When SrMgSb (I4/mmm) (under 4 GPa pressure) is calculated with HSEsol, the calculated band gap is 0.0 eV. We ran SOGGA on Rh2PtCu3 (Pm) and found that its calculated band gap is 0.0 eV. When Ge2SiN4 (Fd-3m) (+1% biaxial strain parallel to (111)) is calculated with DD-RSH-CAM, the calculated band gap is 3.5 eV. When BiN2F5 (Immm) is calculated with HSEsol, the calculated band gap is 4.4 eV. When Mo3Pd (Pm-3n) (in the unit cell of Nb3Pd) is calculated with HSE12s+SOC, the calculated band gap is 0.0 eV. When ScInW2O8 (P-3m1) (under 2 GPa pressure) is calculated with GGA-PBEsol, the calculated band gap is 2.8 eV. We ran HSE on KGeAs (P63mc) (on the lattice of KGeP) and found that its calculated band gap is 1.4 eV. When Sc2MnNiAu8 (I4/mmm) is calculated with HSE, the calculated band gap is 0.0 eV. We ran HSE on CsRbSiH6 (F-43m) and found that its calculated band gap is 3.3 eV. We ran r²SCAN on NbCoPd (Imm2) and found that its calculated band gap is 0.0 eV. When ZrAu4Zn3 (P4/mmm) is calculated with HSE, the calculated band gap is 0.0 eV. We ran HSE on AlIn3P3Sb (Pm) (+2.4% [100] uniaxial strain) and found that its calculated band gap is 0.7 eV. When MgPb2Zn2S5 (R3m) is calculated with HSE, the calculated band gap is 1.1 eV. We ran r2SCAN+D3(BJ) on BaMgB2O5 (C2) (-0.5% biaxial strain parallel to (100)) and found that its calculated band gap is 5.1 eV. When GeSiO3 (R-3) is calculated with WC, the calculated band gap is 3.0 eV. When SrAl2S4 (I422) (in the unit cell of BaAl2S4) is calculated with r2SCANh, the calculated band gap is 4.8 eV. We ran GGA-PBEsol on CrMoNi10 (I4/mmm) and found that its calculated band gap is 0.0 eV. We ran rVV10 on Te2P2S (R-3m) (in the unit cell of Te2As2S) (remark: doubtful: the gap is so narrow that the bands may be crossed or inverted) and found that its calculated band gap is 0.1 eV. We ran SCAN on WPtAgAl (F-43m) and found that its calculated band gap is 0.0 eV. When RbTaF6 (Fm-3m) is calculated with HSE, the calculated band gap is 8.7 eV. When WMoSi2C4 (P3m1) is calculated with HISS, the calculated band gap is 0.0 eV. When CsHgBrCl2 (P2_1/m) is calculated with DSH, the calculated band gap is 6.2 eV. When Cs2IrClBr5 (I4mm) is calculated with PBEsol+SOC (remark: doubtful), the calculated band gap is 0.0 eV. When Al2AsSb (I-42d) is calculated with r²SCAN, the calculated band gap is 1.6 eV.